{"formula": "H_i near the a-La2O3/a-SiO2 interface", "case": "within amorphous SiO2, 4.2 Å off interface 1, attached to 1 O in charge state q = +1, to 1 Si in charge state q = -1", "xc": "TASK", "remark": "one site in one model; shallow levels aren't counted; its depth differs with its charge", "stable charge state q at E_F = E_V (amorphous La2O3) [e]": 1, "q(E_F = E_CBM), a-La2O3 [e]": -1}